monoclinic hafnia, substitutional Fe impurity at the Hf site, net spin 5 μB at charge +1 and 4 μB at charge 0 by HSE06 hybrid DFT (remark: the spin is unsure; the host also self-traps holes; such energies were too low in their lab check) => vertical photoionisation energy for hole release from charge state +1 1.93 eV